With r2SCAN+rVV10//rev-vdW-DF2, we obtain for AlH2(iPr-amd) adsorbed on Al/Cu-terminated η2-CuAl(001) (axes b < c < a) (iPr-amd: N,N'-diisopropylacetamidinate) (remark: the same calculation in rev-vdW-DF2 missed its lab check) a binding energy to the surface (negative if bound) of -2.50 eV and a formation energy relative to Al(s), CH₄(g), NH₃(g) and H₂(g) of 4.67 eV.
With DFT-HSE06, we obtain for a Zn–H defect pair (Zn_In–Hᵢ) in cubic In₂O₃ (In site in a shell of 6 O, mean radius 2.19 Å, charge states +1 and 0 with net moments of 1 μB and 0 μB respectively, the +1 state being metastable) (remark: the host also self-traps holes; such energies were too low in their lab check) a vertical hole photoionization energy of the defect in charge state +1 of 0.89 eV.
With r2SCAN+rVV10, we obtain for the etch step *GaCl2 + HCl(g) → *GaCl2-Cl + H (on 1 P), where Cl is shared with Ga (HCl splitting its H-Cl bond; once the site has reacted with 2 HCl) on bare GaP(110) (1.25 nm² cell) an equilibrium length of the newly formed Ga-Cl bond in the optimized product structure of 2.31 Å.
With r2SCAN + T-matrix and Boltzmann transport, we obtain for a Pb substitutional on Ga in rhombohedral ZnInGaO₄ (space group R3m) (orientationally averaged, ordered configuration, 1×10²⁰ cm⁻³ defects in the +1 charge state, without scattering by free carriers) (remark: this method missed its lab check on dopants that give free carriers; the defect's scattering is probably a little low; the real, disordered material conducts heat much less well; probably a little high, from the phonon mesh) a relative decrease in lattice thermal conductivity κL at 300 K of 24 % and an excess thermal resistivity at 300 K of 14 m K/kW.
Calculations on the reaction Fe* + 3 CH3OH(g) → Fe vacancy holding 3 H + Fe(OCH3)3(g) at a top Fe atom (originally bonded to 5 O) on bare (01-12) face of alpha-phase Fe₂O₃ (1.35 nm² surface cell) with HSE06-D3(BJ)//r2SCAN+rVV10 (remark: r2SCAN+rVV10 missed its lab check on which materials etch) yield an energy change of the overall reaction per etched atom of 0.30 eV.
Calculations on an ordered monolayer of the amine C18H39N (R-NH2 → RNH2*, R = octadecyl) on bare tetragonal SrTiO3(001), SrO-ended (4.95 molecules per nm², 3 per cell) with r2SCAN+rVV10 on rev-vdW-DF2 geometries (remark: not checked against measurements) yield a reaction energy per molecule relative to the uncoated surface and gas-phase molecules (negative = favorable) of -2.28 eV.
Calculations on zinc blende GaN with Li on 8.33% of the cation sites and Hf on 16.7% of the cation sites (stress-free, one quasi-random Ga36Hf8Li4N48 cell) with DFT-r2SCAN (remark: not checked against measurements) yield a ΔE relative to wurtzite of 80.3 meV per formula unit.
With HSE06-D3(BJ)//r2SCAN+rVV10 with a ωB97M-V cluster correction, we obtain for the reaction O-SiH2I* + N2O → O-SiHI(OH)* + N2 (oxidant's insertion; following O-H* + SiH2I2 → O-SiH2I* + HI; the grafted Si is bonded to one O of the surface) on hydroxylated α-cristobalite SiO₂(101) (single silanols, 4.9 OH/nm²) (1.63 nm² supercell) (remark: not checked against measurements) an energy barrier relative to the adsorbed reactants of 2.05 eV, a ΔETS (vs. separated reactants) of 1.75 eV, a reverse energy barrier from the product state before desorption of 6.61 eV and an overall barrier for reaction and desorption, taken as the largest uphill energy difference from any earlier to any later state of 2.05 eV.
Calculations on an As substitutional on F in fluorite CaF₂ with DFT-HSE06 (remark: a charge may not be stable; the host's gap may be too narrow) yield a (+4/+3) thermodynamic transition level above the valence band edge of 3.76 eV, a (+4/+3) thermodynamic transition level below the conduction band edge of 5.68 eV, a (+3/+2) thermodynamic transition level above the valence band edge of 3.97 eV and a (+3/+2) thermodynamic transition level below the conduction band edge of 5.47 eV.
With r2SCAN on HSE06 geometries, we obtain for a Mo substitutional on Al in wurtzite AlN (charge +2, spin 1/2, about Cs symmetry, nucleus: Al with 4 N at 1.86 to 1.94 Å, 3.21 Å from the atom with the most spin, mean of 2 alike) (remark: the isotropic part lacks core polarization) a ²⁷Al Fermi contact coupling A_iso of 20.4 MHz and an axial part b of the aluminum-27 hyperfine interaction (A∥ = A_iso + 2b) of 1.95 MHz.
Calculations on the transition state of the gas-phase protolysis Si(CH3)(OCH3)3 + CH3OH → Si(OCH3)4 + CH4 (singlet path) with ωB97X-D3(BJ) yield an imaginary-mode wavenumber (magnitude) of 1247 cm⁻¹, a Si–H distance for the extra bond between the two reactants of 1.84 Å, a Mayer bond order for the additional inter-reactant Si-H bond of 0.15 and a net charge of the first reactant fragment from Hirshfeld population analysis of -0.02 e.
Calculations on the aqueous conversion of [Cr(C4H5O6)(H2O)4]²⁺ (octahedral, quartet, ligand bound by 1 alcohol OH and 1 carboxyl O, protonated at alcohol O, carboxyl O and coordinated alcohol O) to [Cr(C4H5O6)(H2O)5]²⁺ (octahedral, quartet, ligand bound by 1 carboxyl O, protonated at alcohol O ×2 and carboxyl O) (balanced by liquid water; ligand, in any protonation state: L-tartrate) with LC-ωPBE-D3(BJ)/SMD//B3LYP-D4 with no outer waters (remark: not checked against measurements) yield a standard-state Gibbs free energy change (25 °C) of 2.1 kJ/mol.
With DFT-PBEsol, we obtain for AlN (wurtzite), Zn content 16.7% and Hf content 16.7% of cation sites ((0001) thin film, in-plane biaxial strain -3%, one Al₃₂Zn₈Hf₈N₄₈ quasirandom supercell, homogeneous ferroelectric switching along the path through the planar h-BN-like configuration) (remark: the same calculation in r2SCAN+rVV10 missed its lab check; real films switch at far lower fields) an intrinsic coercive field for forward switching, from the steepest slope of the energy path of 41.3 MV/cm and an intrinsic switching field from the maximum slope of the energy path, backward of 41.2 MV/cm.
With harmonic transition-state theory on rev-vdW-DF2, we obtain for the elementary step Ru(CH₂CHCHCH₂)(CO)₃* → Ru(CH₂CHCHCH₂)(CO)₂* + CO* on Ru(0001) at an O precoverage of 10.1 nm⁻² (surface cell area 1.59 nm²) (remark: this method missed its lab check on clean surfaces' barriers; the barrier may be too high, as the path starts above the reactants' lowest state; the saddle has no imaginary mode on a rigid slab; may be too fast, as any rise to the separated fragments isn't counted) a log10 of the reactive sticking probability at 300 °C, assuming no blocking by the layer of 0.0.
Calculations on Co on Hf's site in HfSiO4 (space group I41/amd) (charge 0, spin 5/2, about Cs symmetry, nucleus: O with 1 Si at 1.63 Å, 1 Co at 2.08 Å and 1 Hf at 2.25 Å, 2.08 Å from the atom with the most spin, mean of 2 alike) with DFT-HSE06 yield a ¹⁷O isotropic hyperfine coupling constant of -16.7 MHz, an anisotropic part b of the ¹⁷O hyperfine interaction (A∥ = a_iso + 2b) of -2.58 MHz, a quadrupolar coupling constant χ of oxygen-17 of -3.99 MHz, an asymmetry parameter η of 0.84, an integrated spin magnetization in the atom's Voronoi volume of 0.103 electrons and a net s-electron spin within the atom's projector augmented-wave sphere of 0.010 electrons.
With r2SCAN on HSE06 geometries, we obtain for Rh at an interstitial site in corundum (Al₂O₃) (charge +2, spin 1/2, about Ci symmetry, nucleus: O with 4 Al at 1.88 to 2.08 Å and 1 Rh at 2.16 Å, 2.16 Å from the atom with the most spin, mean of 2 alike) (remark: in a test radical the isotropic part was over 25% off the all-electron value) a ¹⁷O isotropic hyperfine coupling constant of -91.1 MHz and an anisotropic part b of the ¹⁷O hyperfine interaction (A∥ = a_iso + 2b) of -21.6 MHz.
Calculations on an O atom (in HOZn; bonded to H and Zn; accepting an H bond from O) of the adsorbed product of the step O-ZnEt* + H2O → O-Zn(OH)* + C2H6 (earlier: ZnEt2 binds at O-H and loses Et as C2H6) on hydroxylated rutile SnO₂(110) slab, 4.7 terminal OH and 4.7 μ-OH per nm² (adsorption density 0.78 nm⁻²) with r2SCAN ΔSCF on r2SCAN+rVV10 geometries (remark: not checked against measurements; the product may have lower forms) yield an O 1s binding energy shift relative to O bonded to 2 H in gas-phase H₂O of -3.62 eV, a ΔBE_initial(O 1s) vs. O bonded to 2 H in H₂O(g) of -0.74 eV and a screening contribution to the O 1s binding energy shift with respect to O bound to 2 H atoms in gaseous H₂O of -2.88 eV.
With r2SCAN on HSE06 geometries, we obtain for a Sc–vacancy defect pair (Sc_Ga–V_Ga) in wurtzite GaN (charge -2, spin 1/2, about C1 symmetry, nucleus: N with 4 Ga at 1.95 to 1.96 Å, 2.97 Å from the atom with the most spin, the lower in isotropic coupling's size of 2 such) (remark: in a test radical the isotropic part was over 25% off the all-electron value) a ¹⁴N isotropic hyperfine coupling constant of 5.24 MHz and a ¹⁴N dipolar HFCC A_dip (A∥ = A_iso + 2A_dip) of 2.30 MHz.
Calculations on Mg at an interstitial site in wurtzite ZnO (charge state +2) with DFT-r2SCAN (remark: rough, as an atom is too loosely held to be harmonic) yield an on-site spring constant k_min of magnesium in the most compliant direction of 10.3 eV/Å², an on-site force constant of Mg along the intermediate principal axis of 11.3 eV/Å² and an on-site spring constant k_max of magnesium in the direction of greatest stiffness of 14.0 eV/Å².
With optB88-vdW//rev-vdW-DF2, we obtain for the reaction cyclo[CH(O)CHCHCHCH]* → (Cp)* + O* on Rh(111) precovered with 9.9 O per nm² (1.01 nm² cell) (remark: the same calculation in rev-vdW-DF2 missed its lab check on clean surfaces' barriers; the layer rearranges into a higher form than its reference, and a lower one may exist; the search may have missed a lower arrangement of the layer) a reverse barrier height, Eb,rev, from products at infinite separation on the surface of 1.57 eV.
Calculations on the loss of one O atom from adsorbed MoO₂Br₂ to the Mo(110) surface, leaving MoOBr₂* and O*, at a NH precoverage of 10.7 per nm² (surface cell area 1.12 nm²) with harmonic transition-state theory on RPBE//rev-vdW-DF2 (remark: the layer rearranges into a higher form than its reference, and a lower one may exist; the barrier may be far too high, as the path may not begin at the reactant's lowest pose; may be too fast, as any rise to the separated fragments isn't counted) yield a log10(k1/s⁻¹), forward step, T = 200 °C of -1.2, a log10(k1/s⁻¹), forward step, T = 300 °C of 1.2 and a log10(k1/s⁻¹), forward step, T = 400 °C of 2.9.
Calculations on B on Mg's site next to Sc on Mg's site in MgO (space group Fm-3m) (in its lowest form at each charge) with DFT-HSE06 (remark: not checked against measurements) yield a relaxation volume of the defect with charge 0 of 10.9 Å^3, a lower bound over defect orientations of the formation energy change per unit tensile biaxial strain in the (001) plane, defect charge 0 of -199 meV/%, a max. slope of formation energy vs. (001) biaxial tensile strain across orientational variants of the defect, charge 0 of -75 meV/%, a minimum ∂E_form/∂ε over orientations, uniaxial tension along [110] with lateral relaxation, charge state 0 of -168 meV/% and a rate of change of the formation energy with uniaxial-stress tensile strain along [110], q = 0, highest value over orientations of 18 meV/%.
Calculations on Ru(chd)(CO)3 adsorbed on Ru/Si-terminated CsCl-type RuSi(110) (chd: 1,3-cyclohexadiene) with rev-vdW-DF2 yield a ΔE_ZPE,ads of 0.01 eV, a q_Bader(ads) of -0.35 e and a work function shift on adsorption at 1 adsorbate per 1.7 nm² of -0.47 eV.
With DD-RSH-CAM, we obtain for a Bi substitutional on Mg in MgAl₂O₄ spinel (remark: the carriers may be the host's own; a charge may not be stable) a most positive stable charge of 3 e.